Calculated properties

We ran r2SCAN+rVV10 on Pt(111)/Hf2N2S(0001) (remark: this method failed a lab check: work of separation) and found that its work of separation is 2.14 J/m².
When Al(100)/Ba2OTe(001) is calculated with r2SCAN+rVV10 (remark: this method failed a lab check: work of separation), the work of separation is 0.473 J/m².
When Al(111)/Ba3GeO(010) is calculated with r2SCAN+rVV10 (remark: this method failed a lab check: work of separation), the work of separation is 1.01 J/m².
We ran r2SCAN+rVV10 on Mg(0001) on SrF2(111) (fluorite structure) (remark: this method failed a lab check: a work of adhesion's change between two substrates) and found that its work of separation is 0.350 J/m², its work of adhesion (at most twice the metal's surface energy) is 0.348 J/m² and its contact angle is 118 degrees.